Au2Na4SbP [Amm2, No. 38] / r2SCAN meta-GGA / computed min. direct gap (incl. SOC) 0.45 eV
Na2YScTe4 [P2/m] / r2SCAN+rVV10 / computed min. direct gap (incl. SOC) 0.87 eV
Cs2NaBiCl6 (cesium sodium bismuth chloride) [R-3, No. 148] / r2SCAN+rVV10 / computed min. direct gap (incl. SOC) 3.50 eV
SrNaI2Br [P21/m, No. 11] / r2SCAN+rVV10 / computed min. direct gap (incl. SOC) 4.09 eV
CsBePaSe4 [P21/m] / r2SCAN+rVV10 / computed min. direct gap (incl. SOC) 0.66 eV
TiRb2TeSe2 [C2/m, No. 12] / r2SCAN+rVV10 / computed min. direct gap (incl. SOC) 1.06 eV
Ga2TeS2 [I41md, No. 109] / r2SCAN+rVV10 / computed min. direct gap (incl. SOC) 2.39 eV
Tl2AgBaBr5 [Cmc21] / r2SCAN+rVV10 / computed min. direct gap (incl. SOC) 2.74 eV
KTeS3 [P-1, No. 2] / r2SCAN+rVV10 / computed min. direct gap (incl. SOC) 1.55 eV
HfCa4N4 [P-1, No. 2] / r2SCAN meta-GGA / computed min. direct gap (incl. SOC) 1.72 eV
RaAg2SnS4 [I222] / r2SCAN+rVV10 / computed min. direct gap (incl. SOC) 1.36 eV
Cs3SbO4 [Pnma, No. 62] / r2SCAN+rVV10 / computed min. direct gap (incl. SOC) 3.55 eV
PaAgTl2Te4 [P2/m, No. 10] / r2SCAN+rVV10 / computed min. direct gap (incl. SOC) 0.20 eV
SbAsTe3 [Pnma, No. 62] / r2SCAN+rVV10 / computed min. direct gap (incl. SOC) 0.44 eV
RbPoS3 [P-1, No. 2] / r2SCAN+rVV10 / computed min. direct gap (incl. SOC) 0.88 eV
CsPbBiI6 [P312] / r2SCAN+rVV10 / computed min. direct gap (incl. SOC) 1.88 eV
BaSn2BrF5 [P4/nmm] / r2SCAN meta-GGA / computed min. direct gap (incl. SOC) 3.23 eV
Rb2YbMgAs2 [P-4m2] / r2SCAN+rVV10 / computed min. direct gap (incl. SOC) 0.10 eV
Bi3YSe6 [P21/m, No. 11] / r2SCAN+rVV10 / computed min. direct gap (incl. SOC) 0.68 eV
C22H8F8I4 [P-1, No. 2] / r2SCAN+rVV10 / computed min. direct gap (incl. SOC) 3.19 eV
K4Na2Pd(HIO6)2·8H2O [P-1, No. 2] / r2SCAN meta-GGA / computed min. direct gap (incl. SOC) 2.45 eV
AuScAs2O7 [C2] / r2SCAN meta-GGA / computed min. direct gap (incl. SOC) 2.26 eV
TlSrScBr6 [P-31c] / r2SCAN+rVV10 / computed min. direct gap (incl. SOC) 2.99 eV
CdPuO4(OH)2 [P1] / r2SCAN meta-GGA / computed min. direct gap (incl. SOC) 0.60 eV
Th2CdN2Se2 [P42/nmc, No. 137] / r2SCAN meta-GGA / computed min. direct gap (incl. SOC) 1.89 eV
Na3Ca2PaTe6 [C2/m] / r2SCAN+rVV10 / computed min. direct gap (incl. SOC) 1.19 eV
Li6CaI8 [Fm-3m] / r2SCAN+rVV10 / computed min. direct gap (incl. SOC) 4.39 eV
NaHIBr [Cm] / r2SCAN+rVV10 / computed min. direct gap (incl. SOC) 4.07 eV
ThTlLiCl6 [P-31c, No. 163] / r2SCAN+rVV10 / computed min. direct gap (incl. SOC) 4.11 eV
Ta2NaRbO6 [P4/mmm, No. 123] / r2SCAN meta-GGA / computed min. direct gap (incl. SOC) 2.80 eV